Relaxed structures from a DFT study of SiMe3Cl adsorbed on GaN(0001), with H on three in four of the top Ga atoms

They can include metastable forms and reference structures, such as a clean host or a free molecule. Learned potentials proposed many of the starting structures, and made any amorphous part.

A slab (C3ClGa48H27N48Si), relaxed in r2SCAN+rVV10 with the first 57 atoms held:
128
Lattice="11.0056 0 0 -5.5028 9.5311 0 0 0 32" pbc="T T F"
H 1.828 0.011 5
H -0.904 1.589 5
H 1.828 3.166 5
H 7.331 3.188 5
H 4.598 4.766 5
H 7.331 6.343 5
H 1.828 6.365 5
H -0.904 7.943 5
H 1.828 9.52 5
N 7.339 0.003 6.02
N 4.586 1.589 5.953
N 10.085 1.589 6.02
N 1.836 3.18 6.02
N 7.339 3.174 6.02
N -0.917 4.766 5.953
N 4.582 4.766 6.02
N -3.667 6.357 6.02
N 1.836 6.351 6.02
N -0.921 7.943 6.02
N 4.586 7.943 5.953
N -3.667 9.528 6.02
Ga 3.708 0.068 6.603
Ga 0.917 1.589 6.64
Ga 6.341 1.589 6.603
Ga 3.708 3.109 6.603
Ga -1.795 3.245 6.603
Ga 0.839 4.766 6.603
Ga 6.42 4.766 6.64
Ga -1.795 6.286 6.603
Ga 3.708 6.422 6.603
Ga 0.917 7.943 6.64
Ga 6.341 7.943 6.603
Ga 3.708 9.463 6.603
N 3.668 0 8.559
N 9.171 0 8.559
N 0.917 1.589 8.559
N 6.42 1.589 8.559
N -1.834 3.177 8.559
N 3.668 3.177 8.559
N 0.917 4.766 8.559
N 6.42 4.766 8.559
N -1.834 6.354 8.559
N 3.668 6.354 8.559
N -4.586 7.943 8.559
N 0.917 7.943 8.559
Ga 1.834 0 9.197
Ga 7.337 0 9.197
Ga -0.917 1.589 9.197
Ga 4.586 1.589 9.197
Ga 1.834 3.177 9.197
Ga 7.337 3.177 9.197
Ga -0.917 4.766 9.197
Ga 4.586 4.766 9.197
Ga -3.668 6.354 9.197
Ga 1.834 6.354 9.197
Ga -0.917 7.943 9.197
Ga 4.586 7.943 9.197
N 1.824 -0.001 11.132
N 10.092 1.579 11.134
N 1.83 3.168 11.135
N 7.335 3.185 11.131
N 4.595 4.772 11.134
N 7.328 6.355 11.134
N -0.912 7.944 11.133
N 4.588 7.945 11.138
N 1.841 9.527 11.135
N 4.586 1.59 11.163
N -0.921 4.764 11.162
N 1.839 6.361 11.153
Ga 0.911 1.577 11.818
Ga 6.455 1.589 11.769
Ga 9.159 3.143 11.774
Ga 3.658 3.208 11.767
Ga 0.933 4.755 11.752
Ga 6.424 4.771 11.822
Ga -1.857 6.377 11.772
Ga 3.696 6.362 11.797
Ga 6.413 7.944 11.819
Ga 0.914 7.961 11.796
Ga -1.86 9.509 11.765
Ga 3.676 9.524 11.82
N 9.168 0.002 13.739
N 0.916 1.584 13.731
N 6.445 1.593 13.728
N 3.657 3.195 13.727
N 9.156 3.155 13.729
N 0.927 4.75 13.748
N 6.421 4.77 13.735
N 3.684 6.346 13.745
N -1.842 6.379 13.727
N -4.583 7.946 13.737
N 0.915 7.955 13.74
N -1.842 9.511 13.725
Ga 4.59 1.587 13.993
Ga -0.945 4.762 14.05
Ga 1.847 6.367 14.189
Ga 7.364 0.006 14.484
Ga 10.097 1.564 14.47
Ga 1.835 3.124 14.466
Ga 7.324 3.204 14.479
Ga 4.612 4.766 14.483
Ga 7.307 6.364 14.471
Ga -0.911 7.951 14.462
Ga 4.6 7.962 14.476
Ga -3.693 9.527 14.477
H 1.886 0.027 16.028
H 7.287 0.027 16.034
H -0.905 1.629 16.024
H 1.85 3.174 16.02
H 7.342 3.167 16.031
H 4.59 4.705 16.033
H -3.621 6.347 16.024
H -0.92 7.945 16.017
H 4.581 7.936 16.028
H -0.397 3.994 16.308
H -1.298 5.604 16.287
Cl 1.97 6.403 16.695
C -0.837 4.812 16.89
H -1.647 4.368 17.473
Si 0.467 5.557 17.981
H 1.784 3.513 18.337
H -0.615 7.738 18.322
C 1.376 4.295 18.978
C -0.152 6.991 18.968
H 2.196 4.75 19.537
H 0.66 7.466 19.522
H 0.692 3.83 19.694
H -0.9 6.648 19.687

A slab (C3ClGa48H27N48Si), relaxed in r2SCAN+rVV10 with the first 57 atoms held:
128
Lattice="11.0056 0 0 -5.5028 9.5311 0 0 0 32" pbc="T T F"
H 1.828 0.011 5
H -0.904 1.589 5
H 1.828 3.166 5
H 7.331 3.188 5
H 4.598 4.766 5
H 7.331 6.343 5
H 1.828 6.365 5
H -0.904 7.943 5
H 1.828 9.52 5
N 7.339 0.003 6.02
N 4.586 1.589 5.953
N 10.085 1.589 6.02
N 1.836 3.18 6.02
N 7.339 3.174 6.02
N -0.917 4.766 5.953
N 4.582 4.766 6.02
N -3.667 6.357 6.02
N 1.836 6.351 6.02
N -0.921 7.943 6.02
N 4.586 7.943 5.953
N -3.667 9.528 6.02
Ga 3.708 0.068 6.603
Ga 0.917 1.589 6.64
Ga 6.341 1.589 6.603
Ga 3.708 3.109 6.603
Ga -1.795 3.245 6.603
Ga 0.839 4.766 6.603
Ga 6.42 4.766 6.64
Ga -1.795 6.286 6.603
Ga 3.708 6.422 6.603
Ga 0.917 7.943 6.64
Ga 6.341 7.943 6.603
Ga 3.708 9.463 6.603
N 3.668 0 8.559
N 9.171 0 8.559
N 0.917 1.589 8.559
N 6.42 1.589 8.559
N -1.834 3.177 8.559
N 3.668 3.177 8.559
N 0.917 4.766 8.559
N 6.42 4.766 8.559
N -1.834 6.354 8.559
N 3.668 6.354 8.559
N -4.586 7.943 8.559
N 0.917 7.943 8.559
Ga 1.834 0 9.197
Ga 7.337 0 9.197
Ga -0.917 1.589 9.197
Ga 4.586 1.589 9.197
Ga 1.834 3.177 9.197
Ga 7.337 3.177 9.197
Ga -0.917 4.766 9.197
Ga 4.586 4.766 9.197
Ga -3.668 6.354 9.197
Ga 1.834 6.354 9.197
Ga -0.917 7.943 9.197
Ga 4.586 7.943 9.197
N 1.831 0.007 11.132
N -0.911 1.593 11.135
N 1.827 3.175 11.135
N 7.339 3.184 11.135
N 4.593 4.765 11.132
N 7.338 6.347 11.135
N 1.828 6.356 11.135
N -0.912 7.938 11.135
N 1.83 9.525 11.132
N 4.586 1.589 11.165
N -0.917 4.765 11.152
N 4.586 7.943 11.163
Ga 9.157 0.027 11.769
Ga 0.917 1.591 11.823
Ga 6.45 1.591 11.773
Ga 3.651 3.202 11.773
Ga 9.168 3.17 11.794
Ga 0.926 4.766 11.795
Ga 6.422 4.765 11.82
Ga 3.652 6.328 11.77
Ga -1.838 6.361 11.793
Ga -4.555 7.942 11.769
Ga 0.916 7.941 11.821
Ga -1.847 9.504 11.773
N 9.154 0.017 13.73
N 0.918 1.589 13.735
N 6.445 1.587 13.734
N 3.659 3.199 13.734
N 9.166 3.162 13.74
N 0.934 4.767 13.741
N 6.421 4.765 13.733
N 3.662 6.33 13.73
N -1.843 6.366 13.738
N -4.562 7.948 13.73
N 0.917 7.943 13.733
N -1.847 9.511 13.734
Ga 4.586 1.589 14.004
Ga 4.585 7.942 14
Ga -0.915 4.765 14.194
Ga 1.822 0.025 14.489
Ga -0.898 1.584 14.469
Ga 1.823 3.163 14.484
Ga 7.332 3.195 14.476
Ga 4.614 4.764 14.488
Ga 7.325 6.34 14.462
Ga 1.828 6.372 14.469
Ga -0.899 7.938 14.476
Ga 1.819 9.508 14.487
H 7.34 0.007 16.037
H 10.081 1.559 16.024
H 1.842 3.176 16.035
H 7.336 3.176 16.029
H 4.585 4.768 16.037
H 1.859 6.37 16.024
H 7.323 6.365 16.02
H -0.922 7.942 16.028
H -3.664 9.517 16.038
H -1.839 5.269 16.284
H -0.886 3.696 16.403
H 0 5.304 16.401
C -0.925 4.766 16.625
Si -1.115 4.873 18.51
H 7.486 4.399 18.563
H -1.965 7.173 18.558
H 8.422 2.906 18.681
H -0.203 7.153 18.683
C 8.372 3.944 19.012
C -1.116 6.654 19.011
Cl 0.55 3.942 19.3
H 8.252 3.954 20.097
H -1.191 6.752 20.095

A slab (C3ClGa48H27N48Si), relaxed in r2SCAN+rVV10 with the first 57 atoms held:
128
Lattice="11.0056 0 0 -5.5028 9.5311 0 0 0 32" pbc="T T F"
H 1.828 0.011 5
H -0.904 1.589 5
H 1.828 3.166 5
H 7.331 3.188 5
H 4.598 4.766 5
H 7.331 6.343 5
H 1.828 6.365 5
H -0.904 7.943 5
H 1.828 9.52 5
N 7.339 0.003 6.02
N 4.586 1.589 5.953
N 10.085 1.589 6.02
N 1.836 3.18 6.02
N 7.339 3.174 6.02
N -0.917 4.766 5.953
N 4.582 4.766 6.02
N -3.667 6.357 6.02
N 1.836 6.351 6.02
N -0.921 7.943 6.02
N 4.586 7.943 5.953
N -3.667 9.528 6.02
Ga 3.708 0.068 6.603
Ga 0.917 1.589 6.64
Ga 6.341 1.589 6.603
Ga 3.708 3.109 6.603
Ga -1.795 3.245 6.603
Ga 0.839 4.766 6.603
Ga 6.42 4.766 6.64
Ga -1.795 6.286 6.603
Ga 3.708 6.422 6.603
Ga 0.917 7.943 6.64
Ga 6.341 7.943 6.603
Ga 3.708 9.463 6.603
N 3.668 0 8.559
N 9.171 0 8.559
N 0.917 1.589 8.559
N 6.42 1.589 8.559
N -1.834 3.177 8.559
N 3.668 3.177 8.559
N 0.917 4.766 8.559
N 6.42 4.766 8.559
N -1.834 6.354 8.559
N 3.668 6.354 8.559
N -4.586 7.943 8.559
N 0.917 7.943 8.559
Ga 1.834 0 9.197
Ga 7.337 0 9.197
Ga -0.917 1.589 9.197
Ga 4.586 1.589 9.197
Ga 1.834 3.177 9.197
Ga 7.337 3.177 9.197
Ga -0.917 4.766 9.197
Ga 4.586 4.766 9.197
Ga -3.668 6.354 9.197
Ga 1.834 6.354 9.197
Ga -0.917 7.943 9.197
Ga 4.586 7.943 9.197
N 1.827 0 11.149
N 10.089 1.581 11.136
N 1.831 3.172 11.132
N 7.329 3.184 11.132
N 4.589 4.774 11.136
N 7.327 6.349 11.133
N 1.842 6.363 11.133
N -0.905 7.943 11.133
N 4.582 7.942 11.147
N 1.84 9.526 11.135
N 4.588 1.59 11.161
N -0.918 4.764 11.158
Ga 0.905 1.597 11.8
Ga 6.453 1.585 11.776
Ga 9.152 3.149 11.768
Ga 3.659 3.207 11.772
Ga 0.948 4.776 11.762
Ga 6.414 4.766 11.828
Ga -1.853 6.377 11.761
Ga 3.669 6.355 11.822
Ga 0.931 7.943 11.82
Ga 6.408 7.926 11.79
Ga -1.835 9.511 11.753
Ga 3.667 9.528 11.82
N 0.908 1.594 13.74
N 6.442 1.594 13.731
N 3.649 3.195 13.727
N 9.151 3.159 13.724
N 0.938 4.765 13.716
N 6.415 4.771 13.741
N -1.84 6.372 13.713
N -4.577 7.926 13.742
N 0.927 7.943 13.73
N -1.829 9.512 13.743
N 9.165 0.012 13.751
N 3.666 6.348 13.754
Ga 4.596 1.606 14.04
Ga -0.917 4.761 13.989
Ga -3.686 9.529 14.235
Ga 4.572 7.945 14.376
Ga 10.075 1.582 14.492
Ga 1.821 3.179 14.458
Ga 7.319 3.203 14.488
Ga 4.597 4.782 14.494
Ga 7.335 6.329 14.486
Ga 1.84 6.372 14.489
Ga -0.87 7.914 14.458
Ga 1.835 9.515 14.49
H 1.872 0.01 16.022
H 7.253 0.033 16.036
H -0.9 1.695 16.034
H 1.817 3.209 16.006
H 7.343 3.164 16.037
H 4.572 4.666 16.039
H -3.564 6.333 16.029
H 1.756 6.308 16.034
H -0.924 7.909 16.006
H 4.758 0.633 16.61
H 3.841 2.199 16.576
Cl 4.69 8.001 16.569
C 4.023 1.266 17.119
Si 2.433 0.342 17.454
H 0.974 2.322 17.82
H -2.069 7.63 17.846
H 4.49 1.563 18.063
H 0.179 0.811 18.291
C 1.127 1.352 18.289
H -3.781 7.686 18.297
C -2.843 8.244 18.302
H 1.434 1.512 19.327
H -2.566 8.438 19.343
